NiPdAs in P-62m, neutral Ni vacancy, Ni-rich
functional: DFT (r2SCAN)
defect formation energy (no ionic relaxation): 0.45 eV
ΔM_net: 0.0 μ_B

Zn3BeO4 in Pmn21, N on O's site, site 4b at 0.22 0.68 0.6
functional: r2SCAN with HSE06 band edges
no. of unpaired electrons for defect charge +2: 1
no. of unpaired electrons for defect charge +1: 2
no. of unpaired electrons for defect charge 0: 1
no. of unpaired electrons for defect charge -1: 0.00

MgZn7Se8 in F-43m, (100) surface, ending in half a plane of Zn over 4 Se, from the bulk band edges
functional: DFT (r2SCAN)
conduction band minimum below the vacuum level: 3.80 eV

Ba₂LaCu₂TaO₈ in P4/mmm, (103) face, top layer a half-occupied layer of O, then O
functional: DFT (r2SCAN)
filled surface-state level above Ev: 0.38 eV
scalar surface stress ½ Tr f (positive if tensile): 0.9 N/m

KIO4 in I41/a, interstitial H
functional: hybrid DFT (HSE06)
remark: further charges may be stable
transition level (+/-) above Ev: 2.86 eV
transition level (+/-) below Ec: 1.58 eV

α-quartz silica in P3₂21, O-site C neighboring Si-site Mg
functional: hybrid DFT (HSE06)
remark: C_O–Mg_Si(+1) may not be converged
donor level (+/0) above Ev: 4.44 eV
donor level (+/0) below Ec: 3.34 eV

ZnB₉N in R3̄m, (101̄1) face, top layer 3 B, then B
functional: DFT (r2SCAN)
γ_surf: 2.39 J/m2

ZnSe (zinc selenide), Se-site N neighboring the Se vacancy
functional: hybrid DFT (HSE06)
association energy ((N_Se-V_Se)⁺ from N_Se⁻ + V_Se²⁺, energy released on pairing): 0.87 eV
association energy ((N_Se-V_Se)⁻ from N_Se⁻ + V_Se⁰, energy released on pairing): 0.30 eV